Calculated properties

r²SCAN+rVV10 with HSE06 band edges + a hydrogenic model with r²SCAN's band mass gives a substitutional Zn impurity at the In site (Zn_In) in zinc-blende indium(III) arsenide (remark: spin-orbit coupling matters here, and is left out; this method missed its lab check) an acceptor level (-/0) above E_v of 0.02 eV and an acceptor level (-/0) below E_c of 0.40 eV. In the lab, InAs (F-43m) shows a defect level above the valence band of 10 meV, or 0.01 eV (for Zn, acceptor). In the lab, InAs (zincblende, F-43m) shows a defect level above the valence band of 0.01 eV (for Zn, shallow acceptor).
DD-r²SCAN predicts that a substitutional S impurity at the Si site (S_Si) in 4H-silicon carbide (Si_k site, net magnetic moment 1 μB when the charge is +1 and 0 μB when it is 0) (remark: the same atoms are lower as another defect) has a donor level (0/+) above E_v of 2.40 eV and a donor level (0/+) below E_c of 1.10 eV. As measured, SiC (4H, P63mc) has a defect level below the conduction band of 410 meV, or 0.41 eV (for S, donor, deeper level, assigned to cubic site, Hall effect).
DFT-HSE06 predicts that a substitutional Zr impurity at the Al site (Zr_Al) in Al7BN8 (Cm, monoclinic) (alloy with ordered site occupancy, 4b crystallographic site with 4 adjacent nitrogen atoms, 1.90 Å away on average) (remark: less sure for a partly filled d or f shell; the host's gap may be too narrow; this method missed its lab check) has a donor level (0/+) above E_v of 3.66 eV, a donor level (0/+) below E_c of 1.40 eV, an acceptor level (-/0) above E_v of 4.11 eV and an acceptor level (-/0) below E_c of 0.94 eV.
DD-r²SCAN predicts that the C–Cu complex (C_Si–Cu_i) in quartz (silicon dioxide) (P3221, trigonal) (minimum-energy configuration at every charge state) (remark: not checked against measurements) has a double donor level (+/2+) above E_v of 3.87 eV, a pressure coefficient of the energy separation from the VBM up to the (+2/+1) level of -80 meV/GPa and a ∂(E_CBM − ε(+2/+1))/∂P of 209 meV/GPa.